{"compound": "(1 1 0) Pt4Ni surface", "space_group": "I4/m", "system": "thickness t = 8.6 Å", "method": "HSE06", "remark": "doubtful: it includes the strain energy of another functional's geometry", "surface energy per unit area [J m-2]": 2.02}
{"compound": "Ba2Rh2Zn", "space_group": "R-3m", "system": "(11-20) surface, 4.4 Å film", "method": "GAM", "remark": "doubtful: it includes the strain energy of another functional's geometry", "surface energy per unit area [J m-2]": 0.49}
{"compound": "(1 1 0) MoCoGa surface", "space_group": "F-43m", "system": "thickness t = 7.9 Å", "method": "PBEsol", "surface energy per unit area [J m-2]": 2.74}
{"compound": "(10-10) Fr3OI surface", "space_group": "P63/mmc", "system": "thickness t = 7.0 Å", "method": "PET-MAD-S 1.6 (machine-learned potential)", "surface energy per unit area [J m-2]": 0.10}